Q: What does HSE06 on r2SCAN+rVV10 geometries give for a free-standing (001) film of 6 cation layers cut from polar orthorhombic (Pca21) HfO2 (polar axis c, in-plane lattice relaxed, with areas as cut, bare, faces named by its polarization as cut) (remark: not checked against measurements; the film left that phase as it relaxed, and what it became depends on the search)?
A: The slab energy in excess of the bulk crystal divided by the total area of both surfaces is 1.141 J/m², the ΔE vs. bulk monoclinic (P21/c) is 383.4 meV per cation and the vacuum level difference between the polar faces (positive minus negative) is 0.00 eV.

Q: What does r2SCAN on r2SCAN+rVV10 geometries give for a freestanding (111)-oriented Hf0.5Zr0.5O2 thin film 5 cation layers thick, cut from the ferroelectric orthorhombic Pca2_1 phase (polar axis: c, cation order: alternating Hf/Zr planes, added O (as peroxide): 4 per face per 45 Å² cell) (remark: not checked against measurements; includes the effect of the field from its faces' net charge)?
A: The surface excess energy per unit area relative to the parent crystal and gaseous O2 at 0 K, averaged over both sides is 2.226 J/m², the energy measured from the monoclinic (P21/c) bulk and a reservoir of free O2 at 0 K is 685.2 meV per cation and the energy to add oxygen from O2 to the adsorbate-free film as peroxide, per added atom (negative if downhill) is 0.575 eV.

Q: What does r2SCAN+rVV10 give for a freestanding (011)-oriented ZrO2 thin film 8 cation layers thick, cut from the ferroelectric orthorhombic Pca2_1 phase (polarization along c, HCl adsorbed on both sides, 1 per side per 38 Å² surface cell) (remark: not checked against measurements; includes the effect of the field from its faces' net charge; it may have no barrier to the lower form; only metastable)?
A: The surface excess energy per unit area relative to the parent crystal and gaseous HCl at 0 K, averaged over both sides is 0.916 J/m², the energy measured from the monoclinic (P21/c) bulk and a reservoir of free HCl at 0 K is 305.0 meV per cation and the energy relative to the most stable structure found for this film is 42 meV per cation.